C diffusion along the coincidence interface of Cu(111) with bcc Ta(110), 14:10 lattice match, 10.2° rotation, strains of 3.1% and -2.7% in Ta by DFT-PBEsol (remark: the same calculation in r2SCAN missed its lab check; an idealized interface; may depend on the cell's width; the defect probably lies lower away from the interface) → energy of the interstitial C above the most stable state of C there 0.00 eV